Calculated properties

Crystal	System	Functional	Remark	Result
Zn substituting for Hf near the a-HfO$_2$/a-InGaZn$_4$O$_7$ interface	1.9 Å from interface 2 in a-HfO$_2$, coordinated by 8 O	TASK	one site in one model; includes a wider rearrangement of the stack; involves a charge at which the stack's own anions bond to each other; not converged with the cell's size; the same calculation in HSE06 missed its lab check	transition level above valence band of amorphous InGaZn4O7 (0/-2) 0.92 eV
oxygen vacancy with incorporated nitrogen near the interface between amorphous Al$_2$O$_3$ and the amorphous InGaZn$_4$O$_7$ beneath it	6.4 angstroms inside the InGaZn$_4$O$_7$ (amorphous) from interface 1	TASK	one site in one model; a metastable level in HSE06; the glass itself may hold the carrier; includes a wider rearrangement of the stack; the same calculation in HSE06 missed its lab check	transition level above valence band of amorphous InGaZn4O7 (+3/+2) 0.65 eV